Computed values

With PET-OMat-S (machine-learned potential), we obtain for Mn4Fe2PtNi3 (P4mm, tetragonal) a C44 of 111.2 GPa and a Poisson's ratio (Voigt–Reuss–Hill average) of 0.369.

Calculations on Fe4Pt4Ni5 (I4/m, tetragonal) with PET-OMat-S (machine-learned potential) yield a C44 of 105.6 GPa, a Poisson's ratio (Voigt–Reuss–Hill average) of 0.336, a vL (polycrystal) of 4.702 km s⁻¹, a shear sound speed (polycrystalline) of 2.339 km s⁻¹ and a Debye temperature derived from elastic moduli of 333.7 K.